Formula, Space group, System, Method, Remark, Result
the reaction OSiO* → SiO* + O* on Si-terminated NbSi2(10-12), -, -, r²SCAN+rVV10//rev-vdW-DF2, "the same calculation in rev-vdW-DF2 missed its lab check; the surface itself rearranges; the barrier may be too low, as DFT didn't follow the whole path", "forward barrier E_a,fwd, referenced to the adsorbed reactant 0.74 eV"
clean C54-TiSi2(001), -, "reaction Hf(NMe2)4 → Hf(NMe2)3* + NMe2* (Hf(NMe2)4 = tetrakis(dimethylamido)hafnium) at a full inhibitor layer of bis(dimethylamino)dimethylsilane (bound by SiMe2(NMe2)2 → SiC4H12N* + C2H6N*; 1.3 per nm²), supercell area of 1.57 nm²", rev-vdW-DF2//r²SCAN+rVV10, "not checked against measurements; a product has no bond to the surface, and might desorb; the inhibitors move aside, over an unknown barrier; the slab has a lower form", ΔE_r for forming the adsorbed products from the non-interacting reactants 1.90 eV
P-doped amorphous SiO2 (PSG) with eight Si atoms for every P atom (simulation cell Si32P4O74), -, "one Cl2 molecule, most stable site in a single supercell, center 2.92 Å from the nearest unperturbed host atom, shortest guest–host distance d(Cl–O) = 2.89 Å", rev-vdW-DF2 on r²SCAN+rVV10 geometries, not checked against measurements; the glass is a bond-switching model, "binding energy of the dissolved species in the host (free gas as zero, negative if bound) -0.35 eV"
lanthanum-doped wurtzite AlN (33.3% of cation sites), -, "(0001) epitaxial film, +3% biaxial strain, alloy modeled by one Al32La16N48 SQS", DFT-PBEsol, the same calculation in r2SCAN+rVV10 missed its lab check, squared thickness-mode coupling factor k_t² 6.5 %
clean m-WO3(001), -, "etch step CH3F(g) → CH3 (on 1 O) + F (on 1 W) (CH3F breaking its C-F bond), cell area 1.08 nm²", transition-state theory on HSE06-D3(BJ)//r²SCAN+rVV10, not checked against measurements, "log10(rate/s⁻¹) per free site, from the gas at 1 Torr and 25 °C -25.9; log10(rate/s⁻¹) per free site, from the gas at 1 Torr and 250 °C -14.4; log10(rate/s⁻¹) per free site, from the gas at 1 Torr and 600 °C -8.0; log10 of the rate constant (s⁻¹) from the adsorbed state at 25 °C -24.8; log10 of the rate constant (s⁻¹) from the adsorbed state at 250 °C -9.2; log10 of the rate constant (s⁻¹) from the adsorbed state at 600 °C -0.8"
Si2N2O, Cmc21, "vacancy of O, charge +1, spin 1/2, about Cs symmetry", DD-PBE0 on HSE06 geometries, this charge is never the stable one, sum of N atomic spin populations 0.33 electrons; sum of O atomic spin populations 0.03 electrons; sum of Si atomic spin populations 0.65 electrons
gas-phase dissociative electron attachment e⁻ + InMe(SiH3) → InMe + SiH3⁻, -, -, CCSD(T)//ωB97X-D3(BJ), not checked against measurements, 0 K thermochemical threshold energy -0.36 eV
polar orthorhombic (Pca21) ZrO2 with Ba on 6.25% of the cation sites and compensating vacancies on 3.12% of the O sites, -, "(111) film at +2% biaxial strain, one quasi-random Zr30Ba2O62 cell", r²SCAN+rVV10, the polar phase is strongly distorted, "volume per cation site 35.07 Å³; mean polar displacement of the anions from their fluorite sites 0.196 Å; in-plane film stress, averaged over the two in-plane directions (tensile > 0) 2.7 GPa"
dissociative attachment process e + CHFI → H⁻ + CFI in the gas phase, -, -, r²SCAN-D4//ωB97X-D3(BJ), not checked against measurements, 0 K thermochemical threshold energy 2.77 eV
post-reactive complex in the gas-phase reaction of SiCl(CH3)3 with N2H4 to give Si(CH3)3(NHNH2) and HCl, -, spin singlet, PW6B95-D3(BJ)//ωB97X-D3(BJ), not checked against measurements, enthalpy relative to the separated reactants at 298 K 24.1 kJ mol⁻¹
adsorbed CH3N(CH3)CH2C(CH3)O on Cu(111), -, -, rev-vdW-DF2, this method missed its lab check on binding energies, "ΔG_ads (harmonic approximation, 200 °C, 10 Pa) 0.53 eV; ΔG_ads (harmonic approximation, 300 °C, 10 Pa) 0.80 eV; ΔG_ads (harmonic approximation, 400 °C, 10 Pa) 1.08 eV"
amorphous In-Ga-Zn-O (In:Ga:Zn = 2:1:2), -, "O atom (neighbours Ga at 1.81 Å (which has 4 O), In at 2.01 Å (4 O), Zn at 2.02 Å (4 O); 1.88 Å from the defect) at an O vacancy (charge +2; the missing O was bonded to 2 In, 1 Ga and 1 Zn; nearest metals Ga at 2.1 Å, Zn at 2.4 Å, In at 2.4 Å, In at 2.6 Å and Ga at 3.2 Å), 1 eV broadening, energies calibrated against the measured ZnO peak", LAK with a full core hole on r²SCAN geometries, such values missed their lab check; a learned potential made the glass, "photon energy at which the O K-edge absorption cross section first reaches 0.25 Mb 531.48 eV; centroid energy of the O K-edge absorption spectrum between 528 and 548 eV 538.65 eV; O K-edge XANES peak energy (peak 1 of 4) 534.3 eV; E_peak (O K-edge XAS, 2nd of 4 peaks) 537.5 eV; O K-edge XAS peak energy E_peak (3rd of 4) 539.4 eV; E_peak (O K-edge XAS, peak 4 of 4) 544.8 eV"
"freestanding (01-12)-oriented α-Al2O3 (corundum structure, R-3c) film 8 cation layers thick", -, "H2O adsorbed on both surfaces at 2 per 24 Å² each, indexed to lattice parameters 4.8, 4.8 and 13.0 Å", one-shot HSE06 on r²SCAN+rVV10 orbitals and geometries, this method missed its lab check; sensitive to the arrangement of H; the k-mesh can miss a band edge, "IP (bulk VBM, average of both sides) 7.58 eV"
HF-induced splitting of the Si–N bond in a water-solvated silicon nitride cluster (SiF3-NHSi(OH)3), -, "3 added explicit waters, c(etchant) = 1 mol/L, along the associative path", ωB97M-V/SMD//B3LYP-D4, this method missed its lab check, "Int3 adduct free energy vs. free reactants (25 °C) -53.3 kJ mol⁻¹; ΔG(TS4) vs. separated reactants (Si–N cleavage, 25 °C) -17.7 kJ mol⁻¹; ΔG_PC relative to isolated reactants (T = 25 °C) -69.3 kJ mol⁻¹"
H-terminated Si(111) (one H per surface Si) after addition of 2.6 HF per nm², -, "recoil ejection of H from the surface, individual trajectory of hydrogen recoiling perpendicularly outward from 1.44 Å below the slab's highest atom, initial kinetic energy 3.88 eV, 1 H–Si bond to the surface, 0 K, 1.15 nm² cell", r²SCAN molecular dynamics, -, attractive force drawing H back to the surface after 2.07 fs 2.90 eV/Å; attractive force drawing H back to the surface after 4.73 fs 2.52 eV/Å; attractive force drawing H back to the surface after 8.63 fs 0.91 eV/Å; attractive force drawing H back to the surface after 14.07 fs 0.39 eV/Å
alpha-quartz silica, #154, "complex formed by aluminum at the silicon position and nitrogen at the oxygen position, charge +1, spin 1/2, about C1 symmetry, nucleus: Si with 4 O at 1.58 to 1.73 Å, 2.84 Å from the atom with the most spin", hybrid DFT (HSE06), -, Voronoi spin population of the atom 0.004 electrons; local s-channel spin population (PAW-sphere projection) -0.001 electrons; net p-electron spin within the atom's projector augmented-wave sphere -0.002 electrons; atomic d spin population ρ_d (PAW sphere) 0.002 electrons
"RuCp2 adsorbed on hydroxylated wurtzite ZnO(10-10), with 3.0 terminal OH, 3.0 bridging OH and 3.0 H2O per nm²", -, "coverage 0.75 per nm², intact", r²SCAN+rVV10, -, "net charge of the adsorbed species by Bader partitioning 0.02 e; adsorption-induced change in vacuum level, ΔE_vac -0.18 eV"
reaction MoH2(EtCp)2(g) + 9 CH3OH(g) → Mo(s) + 9 CO(g) + 14 CH4(g), -, -, RPBE//rev-vdW-DF2, "this method missed its lab check, putting depositions too far uphill", electronic energy of reaction -3.26 eV; reaction Gibbs energy at 200 °C with all gaseous species at partial pressures of 1 bar -13.24 eV; reaction Gibbs energy at 300 °C with all gaseous species at partial pressures of 1 bar -15.05 eV; reaction Gibbs energy at 400 °C with all gaseous species at partial pressures of 1 bar -16.84 eV
3C-SiC, F-43m, "B on Si's site, in its lowest form at each charge", DD-r²SCAN, not checked against measurements, "charge-state -1 relaxation volume, Fermi level pinned to the valence band edge -6.0 Å³; defect relaxation volume in charge state -1 at E_F = E_CBM -5.7 Å³; sensitivity of the defect formation energy to biaxial tensile strain in the (001) plane, charge state -1, electron chemical potential at the VBM 118 meV/%; strain derivative of the defect formation energy under uniaxial tension along [110], charge state -1, Fermi level at the VBM 62 meV/%"
one Kr atom on unsupported monolayer graphene containing a six-atom ring vacancy with substitutional N at its 6 edge sites, -, -, r²SCAN+rVV10, r2SCAN+rVV10 missed its lab check on the few such cases measured, potential energy at the permeation saddle point relative to infinite gas–sheet separation 1.15 eV; energy of physisorption (negative if energetically favourable) -0.189 eV; permeation barrier height E(TS) − E(physisorbed) 1.34 eV
gas-phase dissociation AcOtBu → OtBu + CH3CO, -, parent molecule: tert-butyl acetate, ωB97M-V//ωB97X-D3(BJ), not checked against measurements, bond dissociation energy (BDE) at 0 K 4.19 eV
B substituting for Si at the coincidence interface of C54 TiSi2(001) with Si-terminated 3C-SiC(111), -, "substituting for Si 0.8 Å from the interface plane, one solute atom per 0.59 nm², matched at 3:7 surface cells, rotated by 10.7°, SiC strained by 1.6% and 1%, with a the shortest axis and c the longest", DFT (r2SCAN), "not checked against measurements; an idealized interface, with no sites tried inside the SiC; the solute relaxes over 1 Å off that site", segregation energy relative to a substitutional site in bulk TiSi2 (negative = favorable segregation) -1.16 eV
Σ17 (334) symmetric grain boundary with tilt axis [1-10] in fcc-Ag, -, -, DFT (r2SCAN), not checked against measurements, perfect-crystal cleavage energy for the planes of the boundary 1.96 J m-2
breakdown of SiCl3CH3 already adsorbed on iridium (111) into CH3* and SiCl3*, -, -, harmonic transition-state theory on RPBE//rev-vdW-DF2, "only an estimate, as no saddle converged; the reactant is unbound in this method, so this means little", log₁₀ of the forward rate constant k_f (s⁻¹) at 200 °C 0.4; log₁₀ of the forward rate constant k_f (s⁻¹) at 300 °C 2.5; log₁₀ of the forward rate constant k_f (s⁻¹) at 400 °C 3.9